{"formula": "Ga1 Si1 Ta3", "sg": "Cmmm", "xc": "r2SCAN", "bulk elastic modulus [GPa]": 212}
{"formula": "La2Mg4CoPt", "sg": "Amm2", "xc": "r2SCAN", "bulk elastic modulus [GPa]": 54}